{"compound": "the reaction RhCl3* → RhCl2* + Cl* on Rh(111) precovered with 9.9 Si per nm²", "system": "1.01 nm² cell", "method": "RPBE//rev-vdW-DF2", "remark": "a bond is so stretched that an adsorbate may be little more than its pieces; it may split as it lands", "activation energy (Ea) relative to the adsorbed reactant state [eV]": 0.17}
{"compound": "Al0.25Ga0.75N capped with Si3N4 on its polar surfaces", "system": "N atom (bonded to 3 Si at 1.65 to 2.01 Å; 1.6 Å from the defect's centre; 3.7 Å into the amorphous Si3N4 from the interface at the N face (000-1) of Al0.25Ga0.75N) at an N vacancy (charge +1; 2.3 Å into the amorphous Si3N4 from the interface at the N face (000-1) of Al0.25Ga0.75N) in a stack", "method": "DFT-HSE06", "remark": "one small model of the interface; includes a wider rearrangement of the stack; a bond of the stack has broken; a lower structure may be missing", "net charge on N from ground-state IAO population analysis [e]": -1.13}
{"compound": "α-Al2O3", "space_group": "R-3c", "system": "Os-for-Al substitution, charge +1, spin 1, about C1 symmetry, nucleus: O with 3 Al at 1.90 to 2.07 Å and 1 Os at 1.98 Å, 1.98 Å from the atom with the most spin", "method": "r²SCAN on HSE06 geometries", "remark": "not fully relaxed; in a test radical the isotropic part was over 25% off the all-electron value", "isotropic hyperfine interaction with the oxygen-17 nucleus [MHz]": -6.70, "¹⁷O dipolar hyperfine coupling T (A∥ = a_iso + 2T) [MHz]": 3.39}
{"compound": "NiSi", "space_group": "Pnma", "system": "As-O pair (As on Si's site and O off-centre on a vacant Ni site), MnP type structure, 96-site supercell, 2.91 Å apart, on lattice sites 2.26 Å apart, sharing no host neighbours, O beside 3 Si", "method": "DFT-r2SCAN", "remark": "not checked against measurements; may include binding to the vacancy beside O", "binding energy (positive for attraction) [eV]": 0.531}
{"compound": "F_O defect in a-In-Zn-O (In/Zn = 5/1)", "system": "O site, first shell in the undefected cell: 2 Zn at 1.97, 2.01 Å + 2 In at 2.16, 2.18 Å", "method": "DFT-r2SCAN", "remark": "a learned potential made the glass; not checked against measurements; one site in one model", "Fermi level, counted upwards from the conduction band minimum, at which the ion takes two electrons and parts into a neutral O vacancy and a distant ion (charge +1) [eV]": 1.37}
{"compound": "α-cristobalite SiO2(101) slab with single (Q3) silanols at a coverage of 4.9 nm⁻²", "system": "Mg atom (in C5H5MgO3; bonded to C, and to 4 O of the surface) of the adsorbed product of the step O-Mg(C5H5)* + O3 → O-Mg(C5H5O3)* (earlier: MgCp2 binds at O-H and loses Cp as CpH), areal coverage of 0.61 per square nanometer", "method": "HSE06 ΔSCF on r²SCAN+rVV10 geometries", "remark": "not checked against measurements; the product may have lower forms", "Mg 2p3/2 XPS shift relative to Mg bonded to 10 C in magnesocene vapor [eV]": -0.65}
{"compound": "4H-SiC", "system": "Nb-for-C substitution, 4H, Nb_C(k), q = +1, Nb atom relaxed off-site", "method": "PBEsol (partly with r²SCAN force constants) + T-matrix", "remark": "not checked against measurements; the defect's scattering is probably a little low; a charged defect's resonance can depend on the cell's size; from a small supercell, whose images affect the defect strongly", "minimum resonant phonon-scattering frequency, sharp or broad, from the phase shifts δ(ω) [THz]": 3.9}
{"compound": "Al(C2H5)Cp adsorbed on Al/Cu-terminated η2-CuAl(001) (axes b < c < a)", "method": "RPBE//rev-vdW-DF2", "remark": "the same calculation in rev-vdW-DF2 missed its lab check", "formation energy with Al(s), CH4(g) and H2(g) as reference states [eV]": 8.23}